Computed values

1. Br8 Fr6 Sn1 (R-3, rhombohedral): r2SCAN+rVV10 average Bader charge of Fr 0.84 e, average Bader charge of Sn 1.18 e, average Bader charge of Br -0.78 e
2. Ge6 Mg1 Rh4 (I-42m, tetragonal): r2SCAN average Bader charge of Mg 1.62 e, average Bader charge of Rh -0.79 e, average Bader charge of Ge 0.26 e
3. Cd2 Cl6 Cs1 In1 (Cmcm, orthorhombic): r2SCAN+rVV10 average Bader charge of Cs 0.85 e, average Bader charge of Cd 1.21 e, average Bader charge of In 0.82 e, average Bader charge of Cl -0.68 e
4. In1 Mg1 Rh4 Sc2 (R-3m, rhombohedral): r2SCAN average Bader charge of Sc 1.59 e, average Bader charge of Mg 1.58 e, average Bader charge of Rh -1.30 e, average Bader charge of In 0.44 e
5. MgWRh2 (P4/mmm): r2SCAN average Bader charge of Mg 1.57 e, average Bader charge of W 0.85 e, average Bader charge of Rh -1.21 e
6. NbPd4Cu2 (P1): r2SCAN average Bader charge of Nb 1.45 e, average Bader charge of Pd -0.39 e, average Bader charge of Cu 0.06 e
7. Fe8 In1 Zr3 (R3m, rhombohedral): r2SCAN average Bader charge of Zr 1.36 e, average Bader charge of Fe -0.50 e, average Bader charge of In -0.05 e
8. As1 Cd1 P1 Si1 (I2_12_12_1, orthorhombic): r2SCAN average Bader charge of Cd 0.62 e, average Bader charge of Si 1.76 e, average Bader charge of As -1.02 e, average Bader charge of P -1.36 e
9. HgUI4 (C2/c): r2SCAN+rVV10 average Bader charge of Hg 0.01 e, average Bader charge of U 1.95 e, average Bader charge of I -0.49 e
10. Al1 Hf1 V1 (Amm2, orthorhombic): r2SCAN average Bader charge of Hf 1.00 e, average Bader charge of V -0.33 e, average Bader charge of Al -0.67 e
11. Cl4 I1 Na1 U1 (C2/m, monoclinic): r2SCAN+U average Bader charge of Na 0.90 e, average Bader charge of U 2.34 e, average Bader charge of I -0.53 e, average Bader charge of Cl -0.68 e
12. K2 O10 Si4 Zn1 (P2_12_12_1, orthorhombic): r2SCAN average Bader charge of K 0.89 e, average Bader charge of Zn 1.34 e, average Bader charge of Si 3.33 e, average Bader charge of O -1.65 e